{"compound": "orthorhombic RhNiNb", "space_group": "Amm2", "method": "r²SCAN", "volume per atom [Å3/atom]": 14.0}
{"compound": "triclinic Rb4GeWSe6", "space_group": "P1", "method": "r2SCAN+rVV10", "E above hull [meV/atom]": 76, "crystal binding energy relative to isolated atoms [eV atom⁻¹]": 3.64, "density ρ [g cm⁻³]": 4.38, "E_form (SOC) [eV atom⁻¹]": -0.967}
{"compound": "monoclinic InPb2RbCl8", "space_group": "P2/m", "method": "r2SCAN+rVV10", "ΔHf [eV atom⁻¹]": -1.54}
{"compound": "orthorhombic Ga2Au2Ba3", "space_group": "Immm", "method": "r²SCAN", "number of 4p electrons per gallium atom in filled states": 2.8, "gallium 4p band centre (filled states only, Fermi level at zero) [eV]": -2.14}
{"compound": "orthorhombic Sr3B4H12O3", "space_group": "Cmc21", "method": "r²SCAN", "calculated band gap [eV]": 4.93}
{"compound": "tetragonal Cu12Hf", "space_group": "I4/mmm", "method": "r²SCAN", "unscreened Drude plasma energy [eV]": 4.78, "lowest bare plasma energy over all polarisations [eV]": 3.97, "energy of the lowest-lying plasmon [eV]": 12.11, "plasmonic figure of merit −ε′/ε″ at 633 nm": 0.64, "fraction of incident sunlight absorbed by an opaque specimen [%]": 27, "VLT (10 nm film) [%]": 25}
{"compound": "CuFe2V3O12", "space_group": "P-1", "method": "r2SCAN+U", "first-neighbor distance r(V–O) [angstrom]": 1.58, "first-neighbor distance r(Cu–O) [angstrom]": 1.78, "first-neighbor distance r(Fe–O) [angstrom]": 1.88}
{"compound": "monoclinic ThCu2Ba2S5", "space_group": "C2/m", "method": "r2SCAN + SOC", "spin-splitting energy ΔE (VB) [meV]": 0.00, "valence-band linear Rashba/Dresselhaus spin-splitting coefficient [eV Å]": 0.00, "SOC-induced conduction-band spin splitting [meV]": 0.00, "conduction-band spin-splitting constant α [eV Å]": 0.00}
{"compound": "Bi6SeO12", "space_group": "R-3", "method": "r²SCAN", "ratio of bulk modulus to shear modulus": 4.37, "longitudinal elastic wave velocity (vl) [km/s]": 3.37, "speed of sound (transverse waves) [km/s]": 1.41, "average sound velocity [km/s]": 1.60, "Debye temperature θD [K]": 192, "κ_min [W/(m K)]": 0.56}
{"compound": "La5RhZn2", "space_group": "Pbam", "method": "r²SCAN", "unscreened Drude plasma energy [eV]": 2.11, "lowest bare plasma energy over all polarisations [eV]": 1.69, "energy of the lowest-lying plasmon [eV]": 11.18, "plasmonic figure of merit −ε′/ε″ at 633 nm": 0.31, "fraction of incident sunlight absorbed by an opaque specimen [%]": 39, "VLT (10 nm film) [%]": 24}
{"compound": "orthorhombic Co2ThGeC", "space_group": "Cmcm", "method": "r²SCAN", "density of states at the Fermi level [per eV per atom]": 0.54}
{"compound": "orthorhombic InMnYSe3", "space_group": "Cmcm", "method": "r2SCAN+rVV10 shifted to the HSE06 gap", "calculated onset energy in excess of the band gap Eg [eV]": 0.19, "photon energy at which the direct absorption coefficient reaches 10 μm⁻¹ [eV]": 2.66, "direct optical absorption coefficient α at λ = 589 nm [per μm]": 0.34, "ideal solar conversion efficiency of a 0.5 micron thick PV cell without phonon-assisted absorption [%]": 17.9}
{"compound": "monoclinic GaBa2AsN", "space_group": "P21/m", "method": "HSE", "calculated band gap [eV]": 0.00}
{"compound": "monoclinic PuHgTl2Se4", "space_group": "P2/m", "method": "r2SCAN+rVV10", "hole mass along an axis tilted 5° from [101] [m_e]": 0.30, "hole eff. mass (b direction) [m_e]": 0.49, "hole mass along an axis tilted 12° from [10−1] [m_e]": 4.7}
{"compound": "triclinic C10H10Br2N2O3", "space_group": "P-1", "method": "r2SCAN+rVV10 shifted to the HSE06 gap", "long-wavelength refractive index": 1.75, "ε∞": 3.05, "n(589 nm)": 1.79, "optical anisotropy Δn in the long-wavelength limit": 0.307, "Δn at 589 nm": 0.352, "Abbe's number": 25}
{"compound": "rhombohedral GaAuS2", "space_group": "R-3m", "method": "r²SCAN", "calculated band gap [eV]": 0.98}